interstitial hydrogen in amorphous indium gallium zinc oxide (In:Ga:Zn = 3:2:1) (average over samples, Fermi energy at the conduction band bottom, with respect to ½H2) was studied in r²SCAN (remark: a learned potential made the glass; the activation energy is too high, to judge by measurements), where its combined formation (lowest) and long-range migration energy, E_f + Eb, in the +1 charge state equals -0.07 eV.
Within DD-PBE0, interstitial H in amorphous In-W-Zn oxide (In:W:Zn = 3:1:2) (155-atom sample no. 1, Fermi level at the conduction band minimum, against ½H2) (remark: a learned potential made the glass; the activation energy is too high, to judge by measurements on In-Ga-Zn oxides) is found to have a combined formation (lowest) and long-range migration energy, E_f + Eb, in the +1 charge state of 0.93 eV.